Calculated properties

| formula | system | theory | remark | thermodynamic threshold (T = 0 K) [eV] |
|---|---|---|---|---|
| gas-phase dissociative ionization e⁻ + Zr(NMe2)(OH)2 → Zr(OH)2⁺ + NMe2 + 2 e⁻ | - | r²SCAN-D4//ωB97X-D3(BJ) | not checked against measurements | 9.97 |
| gas-phase electron–PdOF collision process yielding the PdO⁺ fragment ion, a neutral F atom and 2 free electrons | - | PBE0-D3(BJ)//ωB97X-D3(BJ) | not checked against measurements | 12.61 |
| the gas-phase dissociative ionization e⁻ + SiH3(hfac) → SiH2(hfac) + H⁺ + 2 e⁻ | hfac: hexafluoroacetylacetonato | r²SCAN-D4//ωB97X-D3(BJ) | not checked against measurements | 15.12 |
| the gas-phase dissociative electron attachment e⁻ + SiCl(NH3) → Si(NH3)⁻ (as loosely held pieces) + Cl | - | B2GP-PLYP-D3(BJ)//ωB97X-D3(BJ) | not checked against measurements | 3.72 |
| gas-phase dissociative electron attachment e⁻ + Ti(tBu)Cl3 → TiCl3 + tBu⁻ | - | PBE0-D3(BJ)//ωB97X-D3(BJ) | not checked against measurements | 2.11 |
| dissociative electron ionisation of an isolated IrH molecule (products: Ir, H⁺, 2 e⁻) | - | r²SCAN-D4//ωB97X-D3(BJ) | not checked against measurements; includes a large, rough spin-orbit shift | 16.73 |
| gas-phase dissociative electron attachment e⁻ + Ga(allyl)2 → Ga(allyl) + allyl⁻ | - | B2GP-PLYP-D3(BJ)//ωB97X-D3(BJ) | not checked against measurements | 0.17 |
| gas-phase dissociative electron attachment e⁻ + AlF3(NCMe) → AlF2(NCMe)⁻ (as loosely held pieces) + F | NCMe: acetonitrile | ωB97M-V//ωB97X-D3(BJ) | not checked against measurements | 5.33 |
| gas-phase dissociative electron attachment e⁻ + GeEt3 → GeEt2⁻ + C2H5 | - | CCSD(T)//ωB97X-D3(BJ) | not checked against measurements | 1.32 |
| gas-phase ion-pair dissociation e⁻ + BH3 → BH2⁺ + H⁻ + e⁻ | - | CCSD(T)//ωB97X-D3(BJ) | not checked against measurements | 11.97 |
| the gas-phase dissociative ionization e⁻ + ZnEt(tBu) → ZnEt + tBu⁺ + 2 e⁻ | - | PBE0-D3(BJ)//ωB97X-D3(BJ) | not checked against measurements | 9.04 |
| the gas-phase ion-pair formation e⁻ + C2HCl3 → CCl2⁻ + CHCl⁺ + e⁻ | parent molecule: trichloroethylene | ωB97M-V//ωB97X-D3(BJ) | not checked against measurements | 13.31 |
| gas-phase dissociative ionization e⁻ + BEtCl2 → BCl2 + C2H5⁺ + 2 e⁻ | - | PBE0-D3(BJ)//ωB97X-D3(BJ) | not checked against measurements | 12.41 |
| the gas-phase dissociative electron attachment e⁻ + HfCl3(NiPr2) → HfCl3⁻ + NiPr2 | - | r²SCAN-D4//ωB97X-D3(BJ) | not checked against measurements | 2.99 |
| the gas-phase ion-pair formation e⁻ + SiHFClI → SiHFCl⁺ + I⁻ + e⁻ | - | ωB97M-V//ωB97X-D3(BJ) | not checked against measurements | 8.23 |
| gas-phase dissociative ionization e⁻ + Hmmp → mmp + H⁺ + 2 e⁻ | parent molecule: 1-methoxy-2-methyl-2-propanol, mmp: 1-methoxy-2-methyl-2-propoxyl radical | ωB97M-V//ωB97X-D3(BJ) | - | 17.94 |
| gas-phase dissociative ionization e⁻ + BCl2(SMe) → BCl2⁺ + SMe + 2 e⁻ | - | PBE0-D3(BJ)//ωB97X-D3(BJ) | not checked against measurements | 11.79 |
| gas-phase ion-pair formation e⁻ + HfCl3(NMe2) → HfCl3⁺ + NMe2⁻ + e⁻ | - | r²SCAN-D4//ωB97X-D3(BJ) | not checked against measurements | 11.40 |
| OH⁺ + ZrO + 2e⁻ fragmentation channel of gas-phase ZrO(OH) under electron impact | - | PBE0-D3(BJ)//ωB97X-D3(BJ) | not checked against measurements; a ground state's spin is unsure | 18.08 |
| the gas-phase dissociative ionization e⁻ + MoO2(OEt) → MoO(OEt)⁺ + O + 2 e⁻ | - | r²SCAN-D4//ωB97X-D3(BJ) | not checked against measurements | 14.20 |
| dissociative attachment process e + HfClBr2 → Br + HfClBr⁻ in the gas phase | - | PBE0-D3(BJ)//ωB97X-D3(BJ) | not checked against measurements | 3.25 |
| loss of a neutral N atom on electron ionization of gaseous N(OH) to leave OH⁺ and 2 free electrons | - | PBE0-D3(BJ)//ωB97X-D3(BJ) | not checked against measurements | 16.22 |
| the gas-phase dissociative electron attachment e⁻ + GeCl3(NH2) → GeCl3 + NH2⁻ | - | PBE0-D3(BJ)//ωB97X-D3(BJ) | not checked against measurements | 2.87 |
| dissociative attachment process e + TaH3 → H⁻ + TaH2 in the gas phase | - | B2GP-PLYP-D3(BJ)//ωB97X-D3(BJ) | not checked against measurements; a ground state's spin is unsure | 2.65 |
| dissociative electron ionisation of an isolated PCl2 molecule giving neutral PCl, Cl⁺ and 2 outgoing electrons | - | r²SCAN-D4//ωB97X-D3(BJ) | not checked against measurements | 16.41 |
| gas-phase electron–InH2F collision process yielding the InHF⁺ fragment ion, a neutral H atom and 2 free electrons | - | ωB97M-V//ωB97X-D3(BJ) | not checked against measurements | 10.62 |
| gas-phase ion-pair formation e⁻ + ZnEt(CF3) → ZnEt⁺ + CF3⁻ + e⁻ | - | PBE0-D3(BJ)//ωB97X-D3(BJ) | not checked against measurements | 8.45 |
| the gas-phase dissociative electron attachment e⁻ + WF3(NH2) → WF2(NH2) + F⁻ | - | PBE0-D3(BJ)//ωB97X-D3(BJ) | not checked against measurements; a ground state's spin is unsure | 1.84 |
| dissociative attachment process e + FeOF → O + FeF⁻ in the gas phase | - | r²SCAN-D4//ωB97X-D3(BJ) | not checked against measurements; a ground state's spin is unsure | 3.51 |
| dissociative attachment process e + IrO2I → O⁻ + IrOI in the gas phase | - | PBE0-D3(BJ)//ωB97X-D3(BJ) | not checked against measurements; includes a large, rough spin-orbit shift; a ground state's spin is unsure | 3.73 |
| the gas-phase dissociative electron attachment e⁻ + InH3(NH3) → InH2(NH3)⁻ (as loosely held pieces) + H | - | CCSD(T)//ωB97X-D3(BJ) | not checked against measurements | 2.12 |
| electron-impact ion-pair formation from gas-phase C2H2 giving H⁺ and C2H⁻ | parent molecule: acetylene | B2GP-PLYP-D3(BJ)//ωB97X-D3(BJ) | not checked against measurements | 16.29 |